DFT results

At the r²SCAN level, Tb2Tl (Pmmn, #59) shows an imaginary dielectric function ε_2 (interband only) at 0.5 eV of 41, an imaginary dielectric function ε_2 (interband only) at 0.75 eV of 35, an imaginary dielectric function ε_2 (interband only) at 1 eV of 29, an imaginary dielectric function ε_2 (interband only) at 1.25 eV of 27, an imaginary dielectric function ε_2 (interband only) at 1.5 eV of 26 and an imaginary dielectric function ε_2 (interband only) at 2 eV of 17.

According to r2SCAN shifted to the HSE06 gap, RbVWO6 (P312, #149) has a n_⊥c (λ = 589 nm) of 2.28 and a c-axis refractive index at 589 nm of 2.04.